Relaxed structures from a DFT study of Mg on Si's site next to interstitial F in SiC (P63mc)

They can include metastable forms and reference structures, such as a clean host or a free molecule. Learned potentials proposed many of the starting structures, and made any amorphous part.

A periodic cell (C80FMgSi79, charge -2, net moment 0.5 μB), relaxed in HSE06:
161
Lattice="-6.1558 10.6622 0 7.6948 -2.6655 -10.0772 -12.3116 -5.3311 0" pbc="T T T"
Si -4.613 -2.648 -10.074
Si -6.163 -0.008 -10.074
Si -7.675 2.667 -10.075
F 4.956 -2.721 -9.139
C -6.163 -5.346 -8.195
C -3.082 -5.334 -8.188
C -7.7 -2.67 -8.196
C -4.619 -2.662 -8.186
C -1.545 -2.666 -8.191
C 1.544 -2.666 -8.205
C -9.241 0.005 -8.19
C -6.16 -0.002 -8.187
C -3.077 0.004 -8.191
C 0.005 -0.001 -8.193
C 3.085 -0.006 -8.194
C -10.789 2.665 -8.179
C -7.693 2.667 -8.185
C -4.619 2.664 -8.188
C -1.537 2.675 -8.19
C 1.54 2.67 -8.189
C -6.157 5.333 -8.2
C -3.074 5.341 -8.207
C -0.005 5.353 -8.185
C -1.524 7.994 -7.768
Si -4.622 -6.223 -7.551
Si -6.161 -3.561 -7.572
Si -3.081 -3.558 -7.563
Si 0.003 -3.551 -7.575
Si -7.704 -0.892 -7.569
Si -4.616 -0.885 -7.559
Si -1.539 -0.885 -7.564
Si 1.547 -0.893 -7.569
Si -9.237 1.784 -7.558
Si -6.158 1.777 -7.559
Si -3.075 1.78 -7.561
Si 0.001 1.78 -7.567
Si 3.073 1.774 -7.562
Si -7.695 4.445 -7.561
Si -4.613 4.448 -7.576
Si 1.531 4.446 -7.56
Si -1.538 4.458 -7.565
Si 4.614 -0.82 -7.455
Si -3.133 7.078 -7.492
Si 0.071 7.069 -7.399
C -9.239 -3.557 -5.664
C -6.165 -3.559 -5.68
C -3.079 -3.555 -5.674
C -10.775 -0.891 -5.66
C -7.706 -0.894 -5.679
C -4.617 -0.885 -5.668
C -1.54 -0.885 -5.672
C 1.553 -0.894 -5.676
C -9.227 1.78 -5.657
C -6.156 1.779 -5.671
C -3.076 1.78 -5.67
C 0.001 1.78 -5.677
C -7.693 4.446 -5.665
C -4.613 4.453 -5.683
C -1.536 4.462 -5.672
C -6.146 7.109 -5.684
C -7.693 -6.196 -5.589
C -12.271 1.761 -5.55
C -10.773 4.442 -5.649
C -3.086 7.105 -5.614
Si -4.628 -2.67 -5.065
Si -1.529 -2.669 -5.066
Si -6.169 -0.004 -5.062
Si 0.013 -0.005 -5.068
Si -4.616 2.679 -5.063
Si -1.537 2.684 -5.066
Si -9.242 -5.323 -5.011
Si -6.146 -5.321 -5.01
Si -7.702 -2.668 -5.045
Si -12.304 -0.016 -4.997
Si -9.237 -0.001 -5.038
Si -3.078 0.003 -5.023
Si -13.842 2.666 -4.994
Si -10.747 2.673 -4.993
Si -7.687 2.669 -5.035
Si 1.536 2.663 -5.036
Si -9.23 5.336 -5.034
Si -6.152 5.336 -5.045
Si -3.079 5.327 -5.024
Si -4.623 8.001 -5.024
C -7.702 -2.669 -3.157
C -4.647 -2.687 -3.2
C -9.244 0 -3.152
C -6.19 -0.011 -3.195
C 0.034 -0.013 -3.204
C -4.621 2.697 -3.195
C -1.534 2.705 -3.202
C -6.151 5.336 -3.158
C -7.667 7.98 -3.201
C -9.233 -5.329 -3.133
C -10.778 -2.669 -3.145
C -12.31 -0.003 -3.124
C -3.078 0.003 -3.128
C -13.851 2.665 -3.121
C -10.758 2.676 -3.118
C -7.691 2.669 -3.145
C -12.307 5.329 -3.134
C -9.228 5.337 -3.144
C -3.078 5.331 -3.143
C -4.617 8.001 -3.142
Si -3.08 -1.878 -2.582
Si -4.704 0.938 -2.572
Si -1.445 0.944 -2.588
Si -10.77 -4.446 -2.506
Si -7.691 -4.443 -2.513
Si -12.312 -1.775 -2.502
Si -9.239 -1.778 -2.52
Si -6.159 -1.779 -2.537
Si -13.852 0.884 -2.505
Si -10.772 0.892 -2.506
Si -7.708 0.886 -2.517
Si -3.077 3.55 -2.531
Si -15.392 3.557 -2.505
Si -12.309 3.555 -2.503
Si -9.222 3.563 -2.502
Si -6.151 3.565 -2.517
Si -10.774 6.217 -2.508
Si -7.683 6.224 -2.515
Si -4.618 6.222 -2.517
Si -6.16 8.891 -2.531
Mg -3.079 0.004 -0.805
C -4.837 1.01 -0.752
C -1.283 1.039 -0.8
C -9.241 8.615 -0.781
C -10.727 -4.451 -0.612
C -9.236 -1.778 -0.627
C -6.158 -1.779 -0.645
C -12.293 -1.733 -0.611
C -13.857 0.885 -0.616
C -10.78 0.903 -0.618
C -7.741 0.882 -0.624
C -12.32 3.54 -0.615
C -3.076 3.549 -0.638
C -15.389 3.554 -0.615
C -9.228 3.561 -0.614
C -6.16 3.585 -0.622
C -13.837 6.216 -0.622
C -10.796 6.181 -0.617
C -7.668 6.204 -0.618
C -4.614 6.224 -0.624
C -6.16 8.893 -0.636
Si -10.774 -2.669 -0.004
Si -7.69 -2.664 -0.014
Si -9.253 0.001 -0.004
Si -6.165 0.016 -0.039
Si 0.005 0.025 -0.031
Si -10.768 2.672 0
Si -7.688 2.664 -0.009
Si -4.631 2.654 -0.032
Si -1.514 2.659 -0.039
Si -12.314 5.314 0
Si -9.227 5.341 -0.005
Si -6.153 5.333 -0.002
Si -3.083 5.321 -0.009
Si -10.759 7.981 -0.044
Si -7.715 7.994 -0.032
Si -4.627 8.003 -0.006

A periodic cell (C80FMgSi79, charge -1), relaxed in HSE06:
161
Lattice="-6.1558 10.6622 0 7.6948 -2.6655 -10.0772 -12.3116 -5.3311 0" pbc="T T T"
Si -6.158 -5.322 -10.067
Si -3.084 -5.316 -10.074
Si -7.685 -2.651 -10.071
Si -4.61 -2.652 -10.064
Si 1.535 -2.658 -10.068
Si 4.61 -2.664 -10.066
Si 7.681 -2.653 -10.07
Si -6.151 0.02 -10.072
Si -0.006 0.014 -10.06
Si 3.075 0.012 -10.066
Si -3.083 5.329 -10.061
Si 0.006 5.336 -10.062
Si -3.069 -0.016 -10.044
Si -1.513 2.681 -10.045
C -4.961 2.863 -8.352
C -6.164 -5.334 -8.179
C -3.087 -5.323 -8.185
C -7.661 -2.652 -8.184
C -4.63 -2.688 -8.178
C -1.501 -2.737 -8.194
C 1.547 -2.67 -8.18
C 4.612 -2.663 -8.178
C -3.022 -0.282 -8.246
C -9.219 0.019 -8.188
C -6.133 0.022 -8.183
C 0.013 0.002 -8.174
C 3.088 0.006 -8.178
F -3.809 2.055 -8.228
C -10.789 2.687 -8.183
C -7.768 2.692 -8.2
C 1.639 2.687 -8.191
C -1.277 2.776 -8.246
C -6.178 5.345 -8.197
C -3.068 5.32 -8.174
C 0.028 5.376 -8.175
Si -4.622 -6.208 -7.552
Si -6.145 -3.559 -7.554
Si -3.077 -3.551 -7.558
Si 0.01 -3.568 -7.555
Si -1.518 -0.991 -7.58
Si -7.674 -0.874 -7.559
Si -4.57 -0.901 -7.554
Si 1.545 -0.886 -7.555
Si 4.616 -0.89 -7.552
Si -9.268 1.794 -7.556
Si -6.273 1.792 -7.554
Si 0.109 1.828 -7.583
Si 3.126 1.788 -7.556
Si -1.491 4.428 -7.554
Si -7.714 4.459 -7.553
Si 1.558 4.461 -7.557
Si 0.002 7.127 -7.55
Si -4.645 4.515 -7.546
Si -3.071 7.103 -7.549
Mg -2.449 1.43 -7.261
C -7.695 -6.213 -5.658
C -9.227 -3.544 -5.662
C -6.153 -3.547 -5.657
C -3.076 -3.545 -5.658
C -10.767 -0.877 -5.661
C -7.69 -0.872 -5.668
C -1.541 -0.882 -5.662
C 1.539 -0.886 -5.664
C -12.31 1.79 -5.654
C -9.237 1.792 -5.66
C -6.16 1.793 -5.664
C 0.002 1.789 -5.663
C -4.615 4.447 -5.659
C -10.773 4.455 -5.657
C -7.697 4.453 -5.658
C -6.154 7.11 -5.657
C -3.076 7.113 -5.655
C -4.611 -0.88 -5.646
C -1.531 4.447 -5.648
C -3.071 1.783 -5.39
Si -6.157 -5.321 -5.034
Si -10.773 -2.655 -5.039
Si -4.614 -2.653 -5.032
Si -1.539 -2.653 -5.035
Si -7.69 -2.647 -5.049
Si -12.312 0.007 -5.036
Si -9.229 0.012 -5.042
Si -6.147 0.012 -5.041
Si -3.085 0.011 -4.967
Si -0.003 0.009 -5.046
Si 3.072 0.006 -5.05
Si -13.85 2.673 -5.033
Si -10.774 2.679 -5.03
Si -7.696 2.678 -5.028
Si -4.6 2.664 -5.01
Si -1.544 2.681 -4.966
Si -9.235 5.344 -5.03
Si -6.152 5.334 -5.031
Si -3.07 5.332 -5.037
Si -4.616 8.002 -5.037
C -9.253 -5.323 -3.17
C -7.696 -2.638 -3.17
C -9.23 0.014 -3.157
C -0.008 0.011 -3.151
C -10.772 -2.65 -3.149
C -4.617 -2.661 -3.14
C -12.31 0.011 -3.149
C -6.155 0.014 -3.146
C -3.08 -0.022 -3.086
C -13.853 2.675 -3.146
C -10.775 2.679 -3.144
C -7.7 2.68 -3.139
C -4.64 2.687 -3.111
C -1.514 2.689 -3.087
C -12.322 5.344 -3.144
C -9.234 5.342 -3.142
C -6.153 5.339 -3.147
C -3.076 5.338 -3.144
C -7.695 8.007 -3.148
C -4.619 8.007 -3.148
Si -7.728 -4.413 -2.569
Si -10.786 -4.428 -2.526
Si -12.302 -1.758 -2.492
Si -9.236 -1.76 -2.527
Si -6.154 -1.765 -2.519
Si -3.078 -1.784 -2.486
Si -13.848 0.897 -2.514
Si -10.773 0.894 -2.524
Si -7.695 0.902 -2.513
Si -4.618 0.901 -2.5
Si -1.544 0.897 -2.499
Si -15.393 3.566 -2.522
Si -12.315 3.561 -2.51
Si -9.238 3.567 -2.499
Si -6.163 3.568 -2.494
Si -3.081 3.562 -2.501
Si -10.773 6.229 -2.508
Si -7.686 6.235 -2.52
Si -4.613 6.229 -2.517
Si -6.159 8.897 -2.517
C -10.775 0.886 -0.653
C -13.934 6.275 -0.709
C -10.8 -4.425 -0.631
C -12.311 -1.762 -0.604
C -9.245 -1.76 -0.635
C -6.16 -1.769 -0.62
C -13.845 0.905 -0.618
C -7.696 0.899 -0.617
C -4.622 0.897 -0.606
C -1.549 0.896 -0.607
C -15.392 3.573 -0.626
C -12.317 3.579 -0.614
C -9.235 3.566 -0.609
C -6.161 3.57 -0.603
C -3.08 3.567 -0.608
C -10.789 6.224 -0.609
C -7.678 6.24 -0.648
C -4.605 6.235 -0.625
C -9.237 8.879 -0.597
C -6.156 8.9 -0.621
Si -12.419 5.403 -0.135
Si -7.715 -2.64 -0.015
Si -9.24 0.008 -0.004
Si -16.928 2.681 0
Si -15.425 5.353 -0.018
Si -6.145 5.352 0.001

A periodic cell (C80FMgSi79, charge -3), relaxed in HSE06:
161
Lattice="-6.1558 10.6622 0 7.6948 -2.6655 -10.0772 -12.3116 -5.3311 0" pbc="T T T"
Si -3.074 -5.331 -10.076
Si -0.001 -5.339 -10.074
Si -7.689 -2.665 -10.074
Si -4.607 -2.667 -10.073
Si -1.54 -2.668 -10.074
Si 1.532 -2.67 -10.074
Si 4.614 -2.675 -10.073
Si 7.691 -2.666 -10.074
Si -6.146 0.003 -10.073
Si -3.078 -0.022 -10.064
Si -0.014 0.006 -10.066
Si 3.07 0 -10.072
Si 6.156 -0.002 -10.075
Si -1.507 2.671 -10.076
Si 1.536 2.676 -10.068
Si 0.001 5.324 -10.062
C -3.082 -0.196 -8.259
C -4.854 2.718 -8.314
C -1.302 2.725 -8.309
C -3.082 5.418 -8.251
C -6.162 -5.339 -8.186
C -3.081 -5.334 -8.189
C -7.677 -2.671 -8.187
C -4.631 -2.698 -8.186
C -1.522 -2.691 -8.187
C 1.529 -2.656 -8.187
C 4.617 -2.655 -8.185
C -9.233 0.001 -8.189
C -6.16 -0.013 -8.191
C -0.001 -0.008 -8.186
C 3.079 -0.002 -8.183
C -10.79 2.673 -8.187
C -7.756 2.663 -8.189
C 1.599 2.666 -8.181
C -6.162 5.339 -8.19
C 0.013 5.352 -8.181
Si -4.617 -6.219 -7.561
Si -6.15 -3.566 -7.561
Si -3.074 -3.555 -7.566
Si -0.002 -3.573 -7.563
Si -7.687 -0.888 -7.566
Si -4.596 -0.903 -7.573
Si -1.564 -0.901 -7.574
Si 1.524 -0.887 -7.563
Si 4.615 -0.892 -7.56
Mg -3.079 1.75 -7.575
Si -9.257 1.78 -7.562
Si -6.179 1.79 -7.591
Si 0.021 1.794 -7.587
Si 3.099 1.779 -7.56
Si -7.688 4.441 -7.565
Si -4.591 4.395 -7.566
Si -1.567 4.402 -7.563
Si 1.535 4.444 -7.561
Si -3.085 7.118 -7.578
Si -0.006 7.104 -7.559
F -3.078 3.529 -6.97
C -7.698 -6.221 -5.664
C -9.229 -3.556 -5.664
C -6.156 -3.56 -5.665
C -3.079 -3.555 -5.667
C -10.76 -0.886 -5.66
C -7.69 -0.889 -5.672
C -4.616 -0.898 -5.662
C -1.545 -0.892 -5.664
C 1.534 -0.891 -5.666
C -12.307 1.786 -5.66
C -9.239 1.778 -5.665
C -6.164 1.777 -5.671
C 0.007 1.778 -5.667
C -10.776 4.446 -5.666
C -7.707 4.444 -5.663
C -6.164 7.111 -5.661
C -3.081 7.112 -5.67
C -4.674 4.468 -5.621
C -1.483 4.471 -5.619
C -3.08 1.728 -5.42
Si -7.693 -2.662 -5.051
Si -6.146 0.007 -5.055
Si -0.012 0.006 -5.055
Si -6.159 -5.333 -5.041
Si -4.616 -2.662 -5.042
Si -1.54 -2.655 -5.049
Si -12.294 0.007 -5.023
Si -9.226 -0.001 -5.048
Si -3.08 -0.001 -4.997
Si 3.07 -0.003 -5.05
Si -10.773 2.669 -5.041
Si -7.688 2.664 -5.046
Si -4.603 2.65 -5.014
Si -1.556 2.651 -5.016
Si 1.533 2.664 -5.047
Si -9.236 5.333 -5.041
Si -6.173 5.337 -5.023
Si -3.08 5.321 -5.044
Si -4.621 7.992 -5.047
Si -1.544 7.991 -5.045
C -9.244 -5.334 -3.165
C -10.769 -2.663 -3.152
C -7.695 -2.66 -3.171
C -4.618 -2.672 -3.151
C -9.225 0 -3.16
C -6.154 0.002 -3.157
C -0.005 0.001 -3.155
C -13.854 2.663 -3.156
C -10.772 2.665 -3.158
C -7.697 2.668 -3.153
C -12.318 5.328 -3.158
C -9.235 5.334 -3.154
C -7.696 8 -3.162
C -4.619 7.996 -3.152
C -12.298 0.006 -3.137
C -3.081 -0.038 -3.099
C -4.64 2.674 -3.108
C -1.519 2.674 -3.11
C -6.165 5.335 -3.139
C -3.078 5.332 -3.142
Si -10.78 -4.442 -2.525
Si -7.708 -4.435 -2.54
Si -12.306 -1.773 -2.504
Si -9.231 -1.776 -2.524
Si -6.157 -1.775 -2.527
Si -3.076 -1.791 -2.499
Si -13.847 0.885 -2.517
Si -10.764 0.885 -2.521
Si -7.69 0.892 -2.521
Si -4.614 0.886 -2.51
Si -1.547 0.886 -2.512
Si -12.313 3.549 -2.519
Si -3.08 3.55 -2.514
Si -15.391 3.553 -2.522
Si -9.235 3.554 -2.516
Si -6.165 3.56 -2.5
Si -10.777 6.217 -2.509
Si -7.689 6.231 -2.525
Si -4.619 6.217 -2.517
Si -6.161 8.887 -2.522
C -10.767 0.869 -0.653
C -13.879 6.234 -0.68
C -7.672 6.239 -0.666
C -10.781 -4.442 -0.63
C -12.308 -1.779 -0.613
C -9.234 -1.777 -0.632
C -6.165 -1.773 -0.642
C -13.846 0.886 -0.624
C -7.695 0.89 -0.627
C -4.621 0.885 -0.613
C -1.542 0.886 -0.616
C -12.313 3.543 -0.641
C -9.237 3.548 -0.637
C -15.388 3.556 -0.627
C -6.165 3.56 -0.607
C -3.08 3.553 -0.614
C -10.777 6.218 -0.628
C -4.61 6.221 -0.623
C -9.226 8.876 -0.62
C -6.154 8.889 -0.627
Si -16.927 2.669 0.001
Si -15.391 5.339 0
Si -12.349 5.332 -0.004
Si -10.776 8.002 -0.009
